Q: What does r2SCAN give for SmGdV2O8 (I-4m2)?
A: The electron density-of-states effective mass is 0.77 mₑ, the conduction-band effective DOS at room temperature is 1.7e+19 cm^-3, the energy difference from the first conduction band to the next with the same spin is 0.67 eV, the opposite-spin CB edge relative to the overall CB minimum is 0.06 eV, the hole eff. mass is 4.6 mₑ and the hole DOS mass mdh is 6.7 mₑ.

Q: What does r²SCAN+U give for Bi2ScCrO6 (P2_1/c)?
A: The electron density-of-states effective mass is 0.63 mₑ, the conduction-band effective DOS at room temperature is 1.3e+19 cm^-3, the energy difference from the first conduction band to the next with the same spin is 0.41 eV, the hole eff. mass is 1.8 mₑ, the hole DOS mass mdh is 1.7 mₑ and the VB effective density of states at room temperature is 5.6e+19 cm^-3.

Task: estimate the r²SCAN+U result for KLi2CeBr6 (R3).
Answer: electron density-of-states effective mass 39 mₑ, conduction-band effective DOS at room temperature 6.1e+21 cm^-3, energy difference from the first conduction band to the next with the same spin 0.00 eV, opposite-spin CB edge relative to the overall CB minimum 0.85 eV, hole DOS mass mdh 24 mₑ and VB effective density of states at room temperature 3e+21 cm^-3

Q: What does r²SCAN+rVV10 give for rubidium hexaiodostannate (Fm-3m)?
A: The electron density-of-states effective mass is 0.20 mₑ, the conduction-band effective DOS at room temperature is 2.2e+18 cm^-3, the energy difference between the first and second conduction bands is 3.96 eV, the hole eff. mass is 1.1 mₑ, the hole DOS mass mdh is 4.4 mₑ and the VB effective density of states at room temperature is 2.3e+20 cm^-3.

Q: What does r2SCAN give for ZnPtF6 (R-3)?
A: The electron density-of-states effective mass is 6.2 mₑ, the conduction-band effective DOS at room temperature is 3.9e+20 cm^-3, the energy difference between the first and second conduction bands is 0.44 eV, the hole eff. mass is 3.9 mₑ, the hole DOS mass mdh is 8.3 mₑ and the VB effective density of states at room temperature is 6e+20 cm^-3.

Q: What does r²SCAN+rVV10 give for Ba5In2As6 (Pbam)?
A: The electron density-of-states effective mass is 0.73 mₑ, the conduction-band effective DOS at room temperature is 1.6e+19 cm^-3, the energy difference between the first and second conduction bands is 0.00 eV, the hole eff. mass is 0.62 mₑ, the hole DOS mass mdh is 1.6 mₑ and the VB effective density of states at room temperature is 5.1e+19 cm^-3.

Task: estimate the r²SCAN+U result for SrCrF4 (I4/mcm).
Answer: electron density-of-states effective mass 1.2 mₑ, conduction-band effective DOS at room temperature 3.4e+19 cm^-3, energy difference from the first conduction band to the next with the same spin 0.22 eV, opposite-spin CB edge relative to the overall CB minimum 0.05 eV, hole eff. mass 29 mₑ and hole DOS mass mdh 17 mₑ

Task: estimate the r²SCAN+rVV10 result for NaPb2AcS4 (I4/mmm).
Answer: electron density-of-states effective mass 0.40 mₑ, conduction-band effective DOS at room temperature 6.3e+18 cm^-3, energy difference between the first and second conduction bands 0.31 eV, hole eff. mass 0.18 mₑ, hole DOS mass mdh 0.27 mₑ and VB effective density of states at room temperature 3.6e+18 cm^-3

Q: What does r²SCAN+rVV10 give for K2AgAsCl6 (R-3)?
A: The electron density-of-states effective mass is 1.1 mₑ, the conduction-band effective DOS at room temperature is 3e+19 cm^-3, the energy difference between the first and second conduction bands is 1.50 eV, the hole eff. mass is 0.49 mₑ, the hole DOS mass mdh is 1.3 mₑ and the VB effective density of states at room temperature is 3.6e+19 cm^-3.

Q: What does r²SCAN+rVV10 give for Au2CdAt4 (I-42m)?
A: The electron density-of-states effective mass is 0.064 mₑ, the conduction-band effective DOS at room temperature is 4e+17 cm^-3, the energy difference between the first and second conduction bands is 1.91 eV, the hole eff. mass is 0.67 mₑ, the hole DOS mass mdh is 1.2 mₑ and the VB effective density of states at room temperature is 3.1e+19 cm^-3.

Q: What does r2SCAN give for K3ScPu2O9 (P-3m1)?
A: The electron density-of-states effective mass is 11 mₑ, the conduction-band effective DOS at room temperature is 9e+20 cm^-3, the energy difference from the first conduction band to the next with the same spin is 0.01 eV, the hole eff. mass is 5.2 mₑ, the hole DOS mass mdh is 5.2 mₑ and the VB effective density of states at room temperature is 3e+20 cm^-3.

Q: What does r2SCAN give for Si19Te8 (R3c)?
A: The electron density-of-states effective mass is 0.26 mₑ, the conduction-band effective DOS at room temperature is 3.3e+18 cm^-3, the energy difference between the first and second conduction bands is 0.21 eV, the hole eff. mass is 1.2 mₑ, the hole DOS mass mdh is 3.1 mₑ and the VB effective density of states at room temperature is 1.4e+20 cm^-3.